α-quartz SiO₂ [P3₂21], Al-for-Si substitution complexed with a Ga-for-Si substitution, charge -1, spin 1/2, about C1 symmetry, nucleus: O with 1 Al at 1.82 Å and 1 Ga at 1.90 Å, with the most spin | HSE06 | integrated p spin density inside the atomic PAW sphere 0.717 electrons
ordered Hf₀.₅Zr₀.₅O₂ [Pc], Ga-for-Hf substitution complexed with a Ti-for-Hf substitution, polar orthorhombic phase, Hf and Zr in alternate (001) planes, charge 0, spin 1/2, about C1 symmetry, nucleus: O with 2 Hf at 2.06 to 2.13 Å and 1 Zr at 2.17 Å, 4.77 Å from the atom with the most spin | HSE06 (remark: a lower, rearranged state exists) | integrated p spin density inside the atomic PAW sphere 0.025 electrons